Crystal & Space group & System & Theory & Remark & Result \\
\hline
B on the Si sublattice at the Σ3 (111)[1$\bar{1}$0] symmetric tilt GB of CaF2-type NiSi$_2$ & - & one solute atom per 0.88 nm² & r2SCAN meta-GGA & not checked against measurements & Rice-Wang change in the work of separation per solute atom (negative if embrittling) (solute at its most stable site on either fracture surface) -0.32 eV; change in the work of separation per area (solute at its most stable site on either fracture surface) -0.06 J/m²; free-surface segregation energy from a substitutional site in bulk NiSi2 (negative if bound) (solute at its most stable site on either fracture surface) -0.29 eV \\
Sn_Ga with added H near the a-HfO$_2$/a-InGaZnO$_4$ interface & - & 2.4 Å into the amorphous InGaZnO4 from interface 2 & HSE06 hybrid DFT & one site in one model; not checked against measurements & passivation reaction energy (negative if exothermic) exchanging atoms with H2 molecules (Fermi level at mid-gap of amorphous InGaZnO4) -1.81 eV \\
β-phase Si$_3$N$_4$ (0001) surface with areal densities of 6.0 NH$_2$/nm² and 6.0 NH/nm² & - & band of the symmetric N-H stretch of weakly hydrogen-bonded NH2 bonded to Si (one mode per cell) at the reacting site after the step N-H* + Hf(NEtMe)4 → N-Hf(NEtMe)3* + HNEtMe, 1.5 nm² cell & DFT (PBEsol) & the product may have lower forms & mean length of the stretching bonds 1.022 Å \\
low-density non-crystalline InGaZnO$_4$ (mass density 4.75 g/cm³) & - & metal atom (of those within 4 Å) whose 1s level changes most at an O vacancy (charge +2) & LAK on r2SCAN geometries & such values missed their lab check; a learned potential made the glass; some sites include a lasting rearrangement of the glass & size of the quadrupole coupling C_Q of ⁶⁷Zn (mean over 14 sites where that is Zn) 45.8 MHz; size of the quadrupole coupling C_Q of ⁶⁷Zn (lowest of 14 sites where that is Zn) 15.0 MHz; size of the quadrupole coupling C_Q of ⁶⁷Zn (highest of 14 sites where that is Zn) 58.1 MHz; scatter (1σ) of the size of the quadrupole coupling C_Q of ⁶⁷Zn (over 14 sites where that is Zn) 13.5 MHz; size of the quadrupole coupling C_Q of ⁶⁷Zn (mean over the 10 sites where it's bonded to 3 O) 52.9 MHz; size of the quadrupole coupling C_Q of ⁶⁷Zn (mean over the 4 sites where it's bonded to 4 O) 28.3 MHz \\
tungsten disilicide & I4/mmm & Cl bound to the W vacancy, Cl next to 5 Si, including the vacancy's formation, Cl taken from Cl2 gas, removed W referred to the pure element & r2SCAN+rVV10 on rescaled r2SCAN geometries & not checked against measurements; vacancy energies converge slowly with the cell's size in this crystal & solution energy (without zero-point energy) 5.90 eV; solution energy (with zero-point energy from r2SCAN) 5.93 eV \\
gas-phase reaction NbCp(CO)4 → NbCp(CO)3 + CO & - & - & PBE0-D3(BJ) & not checked against measurements; a ground state's spin is unsure & reaction entropy at 298 K and 1 bar 182 J/(mol K) \\
hydroxyl-covered α-Al$_2$O$_3$(0001) surface bearing 15.3 bridging OH groups nm⁻² & - & reaction O-H* + Ga2Cl6 → O-Ga2Cl5* + HCl (first ligand exchange), 1.37 nm² cell & RPBE//r2SCAN+rVV10 & not checked against measurements; a bond of the adsorbed molecule has already changed & adsorption energy before reaction (negative if bound) -0.47 eV \\
C diffusion along the Σ = 5 symmetrical [001] tilt boundary on the (210) plane in body-centred cubic Mo & - & - & DFT (PBEsol) & the same calculation in r2SCAN missed its lab check & migration barrier of the interstitial C (along [001]) 1.61 eV; migration barrier of the interstitial C (along [1-20]) 1.99 eV \\
Ba-doped polar orthorhombic Hf$_{0.5}$Zr$_{0.5}$O$_2$ (Pca2₁) with Ba on 3.12% of cation sites and charge-compensating vacancies on 1.56% of O sites & - & (001) film at +1% biaxial strain, one quasi-random Zr16Hf15BaO63 cell, uniform polarization reversal with the polar and spacer layers swapping roles & r2SCAN+rVV10 & - & mean travel of the anions relative to the cations 0.516 Å; effective charge of an anion over its travel -1.92 e \\
gaseous Co(CO)2(NO)(NMe3)⁻ & - & doublet, in loosely held pieces, anion of: dicarbonyl(nitrosyl)(trimethylamine)cobalt & ωB97X-D3(BJ) & - & zero-point energy 3.901 eV \\
amorphous In-Zn mixed oxide with a molar In-to-Zn ratio of 2:1 & - & O atom (bonded to 4 In; 3.22 Å from the defect) at interstitial H (charge -1; as a hydroxyl; nearest metals Zn at 2.5 Å, In at 2.5 Å, Zn at 2.5 Å, In at 2.9 Å and Zn at 3.1 Å) & r2SCAN meta-GGA & not checked against measurements; a learned potential made the glass; it may ionize in a larger cell; metals trap two of the electrons, and in HSE06 such forms are almost never as stable as charge +1; without the cell's charged background, about 0.2 eV higher per unit of positive charge; with the core hole its sign may differ & initial-state O 1s binding-energy shift (relative to its element's mean in the defect-free film) -0.53 eV; initial-state O 1s binding-energy shift (relative to the same atom without the defect) 0.35 eV \\
interstitial O atom in the vicinity of the a-Al$_2$O$_3$/a-SiO$_2$ interface & - & 4.7 Å into the amorphous Al2O3 from interface 1, bonded to 2 Al + 1 O at charge +1, bonded to 3 Al at charge -2 & HISS & one site in one model; a metastable level in HSE06; includes a wider rearrangement of the stack; not converged with the cell's size; the same calculation in HSE06 missed its lab check & transition level above valence band of amorphous Al2O3 (0/-1) 3.04 eV \\